methylated a-SiO2 (SiOCH model) with 2.8 Si-CH3 and 1.4 OH per nm², reaction O-[C6H15Si]* + Ru(EtCp)2 → O-Ru(EtCp)* + [C6H15Si]EtCp (Ru(EtCp)2 = bis(ethylcyclopentadienyl)ruthenium) at a full inhibitor layer of (tert-butyl)(dimethylamino)dimethylsilane (bound by SiMe2(tBu)(NMe2) + H* → SiC6H15* + C2H7N; 0.7 per nm²), 1.45 nm² cell by optB88-vdW//r²SCAN+rVV10 (remark: not checked against measurements; a structure isn't fully relaxed; from a constrained structure, not a true saddle; one patch of a glass that a learned potential made; the slab may have a lower form) => transition-state energy (relative to the separated reactants) 2.41 eV, activation barrier (from the adsorbed state) 3.50 eV
a-InGaZnO4 obtained at a quenching rate of 270 K ps⁻¹, O atom (bonded to 1 In and 3 Zn; 2.85 Å from the defect) at interstitial H (charge +1; as a hydroxyl; nearest metals Ga at 2.4 Å, Zn at 2.4 Å, Zn at 2.6 Å, Zn at 2.9 Å and Zn at 3.2 Å) by r²SCAN (remark: such values missed their lab check; a learned potential made the glass) => quadrupole coupling C_Q of ¹⁷O 1.13 MHz, field-gradient asymmetry η 0.44
gaseous HfCl(NMe2)⁻, doublet, anion of: chloro(dimethylamido)hafnium by ωB97X-D3(BJ) => Hf-Cl distance 2.444 Å, Hf-N distance 2.074 Å, Cl-Hf-N angle 153 degrees
gaseous SiH2(OEt)2, name: diethoxysilane by binary-encounter-Bethe (BEB) theory on Hartree-Fock orbitals with an ωB97M-V threshold (remark: not checked against measurements) => electron-impact ionization rate coefficient (Maxwellian electrons, kT = 2 eV) 1.8e-16 m³/s, electron-impact ionization rate coefficient (Maxwellian electrons, kT = 3 eV) 1.9e-15 m³/s, electron-impact ionization rate coefficient (Maxwellian electrons, kT = 5 eV) 1.6e-14 m³/s, electron-impact ionization rate coefficient (Maxwellian electrons, kT = 10 eV) 9.7e-14 m³/s
SiCl3F adsorbed on Si-terminated Mo5Si3(110) by rev-vdW-DF2 => F-Si bond length within the adsorbate 1.59 Å, Si-Cl bond length within the adsorbate 2.03 Å
AlN [P63mc], ordered alloy with B on 1 of 4 Al sites, wurtzite structure, neutral Al3BN4 cell of symmetry P3m1, B fills whole (0001) planes, in tension along [0001], other stresses relaxed by RPBE (remark: not checked against measurements; earlier instabilities weren't tested) => ideal tensile strength (first peak of the true stress) 44.2 GPa, engineering tensile strain at the peak stress 15 %, change in the ideal tensile strength from the pure host's 24.4 %
ZrSiO4 [I41/amd], F on O's site next to interstitial H, charge -1, C1 symmetry, atom: the defect's H, with 1 Si as neighbours by r²SCAN (remark: a nearby empty level may soften the modes too much) => single-atom (Einstein) wavenumber (stiffest axis, with all other atoms held) 2245 cm-1, single-atom (Einstein) wavenumber (middle axis, with all other atoms held) 1317 cm-1, single-atom (Einstein) wavenumber (softest axis, with all other atoms held) 742 cm-1
gas-phase dissociative ionization e⁻ + Ru(EtCp)(CO) → Ru(EtCp)⁺ + CO + 2 e⁻ by ωB97M-V//ωB97X-D3(BJ) (remark: not checked against measurements) => thermochemical threshold energy at 0 K 7.74 eV
c-In2O3, oxygen divacancy, net spin 1 μB at charge +3 and 0 μB at charge +2, in a metastable form at charge +3 by r²SCAN (remark: one charge is never the lowest (negative U); the pair isn't bound at some charges) => mass-weighted displacement ΔQ between the charge states (+3/+2) 2.87 amu^½ Å, largest displacement of an atom between the charge states (+3/+2) 0.22 Å
surface reaction C2H5_ads → CH3_ads + CH2_ads on NbSi2(10-12), Si termination by harmonic transition-state theory on RPBE//rev-vdW-DF2 (remark: the surface itself rearranges) => log10 of the forward rate constant in s⁻¹ (200 °C) -7.2, log10 of the forward rate constant in s⁻¹ (300 °C) -3.6, log10 of the forward rate constant in s⁻¹ (400 °C) -1.1, log10 of the backward rate constant in s⁻¹ (300 °C, per site at unit coverages) -3.9
Ge + Br system (two neutral atoms in free space), lowest electronic state found, relative to the separate atoms by scalar-relativistic PBE0 (remark: not checked against measurements) => interaction energy (0.6 Å apart) 1012.6 eV, interaction energy (0.7 Å apart) 567.4 eV, interaction energy (0.8 Å apart) 325.9 eV, interaction energy (0.9 Å apart) 197.7 eV, interaction energy (1 Å apart) 125.1 eV, interaction energy (1.1 Å apart) 81.08 eV
the gas-phase dissociative ionization e⁻ + AlH(iPr) → Al(iPr) + H⁺ + 2 e⁻ by CCSD(T)//ωB97X-D3(BJ) (remark: not checked against measurements) => thermochemical threshold energy at 0 K 15.57 eV
reaction Al(iPr-amd)I* → Al(iPr-amd)* + I* on Al/Ni-terminated NiAl(110), iPr-amd: N,N'-diisopropylacetamidinate by rev-vdW-DF2 => Al-I distance in the transition state (breaking bond) 4.06 Å, magnitude of the transition state's imaginary frequency (rigid slab) 16 cm-1, net Bader charge on the adsorbate in the transition state 0.41 e, zero-point correction to the forward barrier -0.01 eV
SiHOH on the (110) surface of tungsten by RPBE//rev-vdW-DF2 (remark: the same calculation in rev-vdW-DF2 missed its lab check) => formation energy (against H2O(g), SiH4(g) and H2(g)) -2.22 eV
Ba-alloyed SrTiO3 perovskite with 1 Ba on the Sr sublattice per 4 formula units, (111) film at +2% biaxial strain, space group Pm, pseudocubic axes a ≤ b ≤ c, single domain at 0 K and fixed strain by GGA-PBEsol (remark: the same calculation in r2SCAN+rVV10 missed its lab check; for one orientation of the dopants; the cell is polar, so this may be a frozen ferroelectric's response; omits the quantum motion that keeps real SrTiO3 non-polar) => permittivity between fields of ±1 MV/cm (normal to the film) 72.7, polarization induced by 1 MV/cm (normal to the film, in the stiffer sense) 6.18 μC/cm², energy density stored at 1 MV/cm (normal to the film, in the stiffer sense) 3.11 J/cm³
Ca,O-codoped wurtzite Al0.67Sc0.33N with 2.08% of the cation sites occupied by Ca and 2.08% of the anion sites by O, stress-free, one quasi-random Al31Sc16CaN47O cell, single domain by HSE (remark: not checked against measurements) => elastic constant C11 306 GPa, elastic constant C12 148 GPa, elastic constant C13 134 GPa, elastic constant C33 194 GPa, elastic constant C44 103 GPa
gaseous SnCl4(PH3), name: tetrachloro(phosphine)tin by ωB97M-V//ωB97X-D3(BJ) => change in the anion's energy on relaxing from the neutral's geometry -1.20 eV
pseudomorphic Rh on Ni(111) by RPBE (remark: the same calculation in r2SCAN+rVV10 missed its lab check on wetting; the program warned about an electronic state) => energy per atom to add monolayer 1 from the unstrained bulk metal (negative if it wets) 0.28 eV, change in surface energy from the first monolayer, against the bulk metal 0.81 J/m², binding energy per atom of the first monolayer against free atoms (positive if bound) 4.71 eV
Pca2_1 Hf0.5Zr0.5O2 (011) slab in vacuum (8 cation layers), polar axis c, Hf and Zr in alternate planes, at +1.5% biaxial strain, with 1 × (OH⁻ added on the positive face and H⁺ added on the negative face) per 39 Å² cell by r²SCAN+rVV10 (remark: not checked against measurements; sensitive to the arrangement of H) => vacuum level at the polarization's positive face minus that at its negative face 1.45 eV
clean Rh(111), N atom (bonded to 2 C and Hf, and to Rh of the surface; one of 3 alike) of intact adsorbed HfCp(NMe2)3, coverage 1.01 per nm² by r²SCAN+rVV10 => bond length N-C 1.46 Å, bond length N-Hf 2.17 Å, bond length N-Rh (to the surface) 2.14 Å, height above the adsorbate-free surface's top heavy atom 2.3 Å
layer of adsorbed C6H6 on Si-terminated C49 TiSi2(021) (lattice parameters a < c < b), 1.9 nm² cell by RPBE//rev-vdW-DF2 (remark: not checked against measurements; at best metastable in rev-vdW-DF2) => mean adsorption energy per adsorbate (negative if bound) (2.6 per nm²) 0.41 eV
an isolated pair of neutral V and As atoms, lowest electronic state found, the interaction energy over the bare nuclei's repulsion by scalar-relativistic r²SCAN (remark: not checked against measurements; r2SCAN's free V atom has a configuration that isn't the lowest in CCSD(T)) => screening function (0.9 Å apart) 0.0138, screening function (1 Å apart) 0.00970, screening function (1.1 Å apart) 0.00673, screening function (1.2 Å apart) 0.00457, screening function (1.3 Å apart) 0.00308, screening function (1.4 Å apart) 0.00204
wurtzite Ga0.75Sc0.25N with O on 12.5% of the anion sites and compensating vacancies on 4.17% of the cation sites, stress-free, one quasi-random Ga34Sc12N42O6 cell, single domain by r²SCAN+rVV10 (remark: not checked against measurements) => piezoelectric constant e33 1.51 C/m², piezoelectric constant e31 -0.42 C/m², piezoelectric constant e15 -0.24 C/m², piezoelectric constant e31,f of a clamped film -1.09 C/m²
gaseous RhF5I by ωB97M-V//ωB97X-D3(BJ) (remark: spin-contaminated; a ground state's spin is unsure) => ground-state spin multiplicity 2